{"formula": "SiGe₉", "sg": "R3m", "xc": "DFT-HSE06", "ΔH_f [eV atom⁻¹]": 0.01}
{"formula": "Au₈SF₆", "sg": "R-3", "xc": "r2SCAN+D3(BJ)-ATM", "ΔH_f [eV atom⁻¹]": -0.52}
{"formula": "Ba₂SrSnSe₃S", "sg": "Pm", "xc": "DFT-PBEsol", "ΔH_f [eV atom⁻¹]": -1.66}
{"formula": "Cu₂InAlTe₂Se₂", "sg": "P1", "xc": "r2SCAN+D4", "ΔH_f [eV atom⁻¹]": -0.49}
{"formula": "Ti₃WIr₂", "sg": "P4/mmm", "xc": "vdW-DF-cx", "remark": "doubtful: it includes the strain energy of another functional's geometry", "ΔH_f [eV atom⁻¹]": -0.67}
{"formula": "AgCuBr₆", "sg": "P312", "xc": "DFT-r2SCAN", "ΔH_f [eV atom⁻¹]": -0.24}
{"formula": "CrB-type YGe", "sg": "Cmcm", "xc": "DFT (LDA)", "ΔH_f [eV atom⁻¹]": -1.00}
{"formula": "Ta₄Al₃", "sg": "P6/mmm", "xc": "DFT (LDA)", "ΔH_f [eV atom⁻¹]": -0.19}
{"formula": "Be3ZnSe4", "sg": "P-43m", "xc": "PET-OMAD-S (machine-learned potential)", "ΔH_f [eV atom⁻¹]": -0.76}
{"formula": "Ta₃Pd₂", "sg": "I4/mmm", "xc": "DFT-PBEsol", "ΔH_f [eV atom⁻¹]": -0.31}
{"formula": "WMoSi₄", "sg": "P4/mmm", "xc": "RPA@r2SCAN", "ΔH_f [eV atom⁻¹]": -0.36}
{"formula": "SrPd", "sg": "R-3m", "xc": "DFT-PBEsol", "ΔH_f [eV atom⁻¹]": -0.44}
{"formula": "Na2CdCl4", "sg": "Cmmm", "xc": "PET-OMat-S (machine-learned potential)", "ΔH_f [eV atom⁻¹]": -1.68}
{"formula": "MgZrCuZn", "sg": "F-43m", "xc": "WC", "ΔH_f [eV atom⁻¹]": -0.21}
{"formula": "Gd₂B", "sg": "R-3m", "xc": "DFT-HSE06", "ΔH_f [eV atom⁻¹]": 0.07}
{"formula": "Ga₂Al₅P₄Bi₃", "sg": "R3m", "xc": "rev-vdW-DF2", "remark": "doubtful: it includes the strain energy of another functional's geometry", "ΔH_f [eV atom⁻¹]": -0.20}
{"formula": "Na₂PdPtP₂S₈", "sg": "Fmmm", "xc": "DFT (LDA)", "remark": "doubtful: it includes the strain energy of another functional's geometry", "ΔH_f [eV atom⁻¹]": -0.63}
{"formula": "TaIrSi₂", "sg": "Pmc2₁", "xc": "optPBE-vdW", "ΔH_f [eV atom⁻¹]": -0.20}
{"formula": "K2GeClBr3", "sg": "Immm", "xc": "MACE-MPA-0 (machine-learned potential)", "ΔH_f [eV atom⁻¹]": -1.43}
{"formula": "Mg₂CdTeSe₂", "sg": "P2₁", "xc": "WC", "ΔH_f [eV atom⁻¹]": -0.89}
{"formula": "Mg₄PtPdGe₂", "sg": "P-6m2", "xc": "PET-OMat-S (machine-learned potential)", "ΔH_f [eV atom⁻¹]": -0.49}
{"formula": "In₃Ga₂Sb₅", "sg": "I-4m2", "xc": "WC", "remark": "doubtful: it includes the strain energy of another functional's geometry", "ΔH_f [eV atom⁻¹]": -0.08}
{"formula": "K₂GeAs₂", "sg": "Ibam", "xc": "rev-vdW-DF2", "ΔH_f [eV atom⁻¹]": -0.41}
{"formula": "Al₅As₃Sb₂", "sg": "Imm2", "xc": "PET-MAD-S 1.6 (machine-learned potential)", "ΔH_f [eV atom⁻¹]": -0.45}